| crystal | symmetry | method | result |
|---|---|---|---|
| monoclinic Sr2AuIn3 | Cm, #8 | DFT-r2SCAN | shear modulus of elasticity 24.9 GPa; Young's modulus 63.2 GPa; Poisson coefficient 0.27; density 7.05 g/cm³; bulk modulus under hydrostatic loading 45.5 GPa; elastic anisotropy index Aᵁ 0.37 |
| tetragonal Cu3Ag5 | P4mm, #99 | DFT-r2SCAN | optical reflectivity R at 450 nm 59 %; optical reflectivity R at 550 nm 78 %; optical reflectivity R at 633 nm 91 %; optical reflectivity R at 650 nm 92 % |
| hexagonal CaScNi2As2 | P63/mmc, #194 | DFT-r2SCAN | n(Sc 3d) per atom summed over filled states 2.0; occupied Sc 3d band centre relative to E_F -2.90 eV; n(Ni 3d) per atom summed over filled states 9.0; occupied Ni 3d band centre relative to E_F -1.91 eV; n(As 4s) per atom summed over filled states 1.6; occupied As 4s band centre relative to E_F -11.82 eV |
| monoclinic YBiO3 | C2/m, #12 | DFT-r2SCAN | effective mass of holes at 3° to the c-axis 1.9 m_e; hole effective mass along [010] 1.9 m_e; valence-band hole effective mass at an angle of 3° to the reciprocal axis a* 8.6 m_e |
| monoclinic Zr2Pd2Ga3 | C2/m, #12 | DFT-r2SCAN | average volume of zirconium atoms by Bader partitioning 15.1 Å³; average volume of palladium atoms by Bader partitioning 19.6 Å³; average volume of gallium atoms by Bader partitioning 16.5 Å³ |
| cubic CrCoRuGe | F-43m, #216 | DFT-r2SCAN | site-projected magnetic moment of Cr 2.11 μB; site-projected magnetic moment of Co 1.20 μB; site-projected magnetic moment of Ru -0.18 μB; site-projected magnetic moment of Ge -0.04 μB |
| monoclinic Li3YBi2S6 | C2/m, #12 | r2SCAN shifted to the HSE06 gap | n(0) 2.79; ion-clamped dielectric constant 7.76; 589 nm refractive index 3.05; long-wavelength refractive-index anisotropy 0.143; birefringence at a wavelength of 589 nm 0.196; Abbe number V_d 8.5 |
| cubic CrMnIrGe | F-43m, #216 | DFT-r2SCAN | Drude plasma frequency 2.55 eV; root mean square (RMS) electron velocity on the Fermi surface 2.57 ×10⁵ m/s; product of electrical resistivity ρ and carrier mean free path λ 24.9 ×10⁻¹⁶ Ω m²; current spin polarisation P 37 % |
| Rb3Ce2USe6 | C2/m | r2SCAN+rVV10 | n(Rb 4p) per atom summed over filled states 6.0; VBM-referenced center of mass of the occupied Rb 4p partial DOS -12.16 eV; n(Ce 5d) per atom summed over filled states 1.7; n(Ce 4f) per atom summed over filled states 1.2; VBM-referenced center of mass of the occupied Ce 4f partial DOS -0.66 eV; n(U 6d) per atom summed over filled states 1.9 |
| rhombohedral Ag2Zn9In | R-3m, #166 | DFT-r2SCAN | bulk modulus K 84 GPa |
| monoclinic AcScGeO5 | C2/c, #15 | DFT-r2SCAN | atomic volume 14.0 A^3/atom |
| tetragonal Pr2Mn2O3Se2 | I4/mmm, #139 | DFT-r2SCAN | n(Se 4p) per atom summed over filled states 4.9; VBM-referenced center of mass of the occupied Se 4p partial DOS -3.12 eV |